Simulation summary

| compound | space group | functional | remark | heat of formation [eV/atom] |
|---|---|---|---|---|
| SrCa3Sn2O8 | Pm | DFT (PBEsol) | - | -2.55 |
| ZrSbSe | Immm | r²SCAN+SOC | - | -1.08 |
| barium strontium tantalum oxide (Ba3SrTa2O9) | P63/m | DFT-LDA | doubtful: it includes the strain energy of another functional's geometry | -3.32 |
| cadmium mercury zinc telluride (CdHg2ZnTe4) | Amm2 | DFT-LDA | - | -0.26 |
| RuNiCu4 | P4/mmm | DFT-LDA | - | 0.13 |
| monoclinic germanium monoarsenide | - | r²SCAN+D3(BJ) | - | -0.05 |
| Sc-Zn compound ScZn2 | P-62m | DFT-LDA | doubtful: it includes the strain energy of another functional's geometry | -0.37 |
| Zn-Rh-Ni compound Zn4RhNi | I4/mmm | DFT (r2SCAN) | - | -0.26 |
| Mg-Y-Sc compound Mg3Y2Sc | P4/mmm | hybrid DFT (HSE06) | doubtful: it includes the strain energy of another functional's geometry | -0.11 |
| Mg-Zr-Zn compound Mg2Zr2Zn | I4/mmm | PET-MAD-S 1.6 (machine-learned potential) | - | -0.12 |
| cesium lithium magnesium sulfide (CsLiMgS2) | I-4m2 | TM | - | -1.48 |
| Sr2ZnSe2F2 | P-4m2 | hybrid DFT (HSE06) | - | -2.61 |